Within r2SCAN, Ba2PtCuZn6 in R-3m is found to have a shear modulus of elasticity of 17.2 GPa, a Young's modulus of 47.1 GPa, a negative ratio of transverse to axial strain of 0.37, a crystallographic density Dx of 7.05 g/cc, a K of 61.9 GPa and a universal anisotropy index A^U of 8.4.
Within r2SCAN, PdCuAuGa in Pmmm is found to have a shear modulus of elasticity of 29.5 GPa, a Young's modulus of 83.3 GPa, a negative ratio of transverse to axial strain of 0.41, a crystallographic density Dx of 12.5 g/cc, a K of 157 GPa and a universal anisotropy index A^U of 3.1.
Within r2SCAN+rVV10, La2Pt2Bi in P4/mbm is found to have a shear modulus of elasticity of 27.8 GPa, a Young's modulus of 75.8 GPa, a negative ratio of transverse to axial strain of 0.36, a crystallographic density Dx of 11.6 g/cc, a K of 91.5 GPa and a universal anisotropy index A^U of 0.20.
Within r2SCAN, La2NiSnN in P21/m is found to have a shear modulus of elasticity of 31.5 GPa, a Young's modulus of 83.1 GPa, a negative ratio of transverse to axial strain of 0.32, a crystallographic density Dx of 6.80 g/cc, a K of 76.0 GPa and a universal anisotropy index A^U of 0.60.
Within r2SCAN, Hf3Ti7Ga3Sb3 in P-62m is found to have a shear modulus of elasticity of 65.4 GPa, a Young's modulus of 167 GPa, a negative ratio of transverse to axial strain of 0.28, a crystallographic density Dx of 8.17 g/cc, a K of 125 GPa and a universal anisotropy index A^U of 0.38.
sulvanite Cu3NbS4 in P-43m was studied in r2SCAN, where its shear modulus of elasticity equals 27.5 GPa, its Young's modulus equals 68.1 GPa, its negative ratio of transverse to axial strain equals 0.24, its crystallographic density Dx equals 4.14 g/cc, its K equals 43.1 GPa and its universal anisotropy index A^U equals 0.70.
FeRh18Zn10B8 in P4/mbm was studied in r2SCAN, where its shear modulus of elasticity equals 87.5 GPa, its Young's modulus equals 232 GPa, its negative ratio of transverse to axial strain equals 0.32, its crystallographic density Dx equals 9.82 g/cc, its K equals 217 GPa and its universal anisotropy index A^U equals 0.17.
CaLaCuAg in F-43m was studied in r2SCAN, where its shear modulus of elasticity equals 21.5 GPa, its Young's modulus equals 56.4 GPa, its negative ratio of transverse to axial strain equals 0.32, its crystallographic density Dx equals 5.87 g/cc, its K equals 50.9 GPa and its universal anisotropy index A^U equals 0.08.
Within r2SCAN, PbRe2O6 in R-3m is found to have a shear modulus of elasticity of 69.0 GPa, a Young's modulus of 174 GPa, a negative ratio of transverse to axial strain of 0.26, a crystallographic density Dx of 9.56 g/cc, a K of 119 GPa and a universal anisotropy index A^U of 2.0.
Within r2SCAN, BaZnF4 (barium zinc fluoride) in Pnma is found to have a shear modulus of elasticity of 27.1 GPa, a Young's modulus of 70.4 GPa, a negative ratio of transverse to axial strain of 0.30, a crystallographic density Dx of 5.23 g/cc, a K of 55.0 GPa and a universal anisotropy index A^U of 0.78.
CoPt5 in P4/mmm was studied in r2SCAN, where its shear modulus of elasticity equals 78.9 GPa, its Young's modulus equals 214 GPa, its negative ratio of transverse to axial strain equals 0.36, its crystallographic density Dx equals 19.5 g/cc, its K equals 253 GPa and its universal anisotropy index A^U equals 0.85.
Within r2SCAN, ordered Ga0.5Al0.5O in R-3m is found to have a shear modulus of elasticity of 133 GPa, a Young's modulus of 320 GPa, a negative ratio of transverse to axial strain of 0.20, a crystallographic density Dx of 5.19 g/cc, a K of 176 GPa and a universal anisotropy index A^U of 0.39.
AgSc(SeO4)2 in C2/m was studied in r2SCAN, where its shear modulus of elasticity equals 20.1 GPa, its Young's modulus equals 51.1 GPa, its negative ratio of transverse to axial strain equals 0.27, its crystallographic density Dx equals 4.14 g/cc, its K equals 23.9 GPa and its universal anisotropy index A^U equals 3.0.
Within r2SCAN, Hf2GeAs3 in P-4m2 is found to have a shear modulus of elasticity of 55.5 GPa, a Young's modulus of 144 GPa, a negative ratio of transverse to axial strain of 0.30, a crystallographic density Dx of 9.74 g/cc, a K of 121 GPa and a universal anisotropy index A^U of 2.0.
V2WO8 in Cm was studied in r2SCAN, where its shear modulus of elasticity equals 49.3 GPa, its Young's modulus equals 126 GPa, its negative ratio of transverse to axial strain equals 0.28, its crystallographic density Dx equals 4.81 g/cc, its K equals 63.5 GPa and its universal anisotropy index A^U equals 2.6.
Within r2SCAN, RuPS in P2_1/c is found to have a shear modulus of elasticity of 129 GPa, a Young's modulus of 315 GPa, a negative ratio of transverse to axial strain of 0.22, a crystallographic density Dx of 6.04 g/cc, a K of 184 GPa and a universal anisotropy index A^U of 0.36. Measurements on it find a density of 6.04 g/cm³ (arsenopyrite type, 298 K, X-ray density).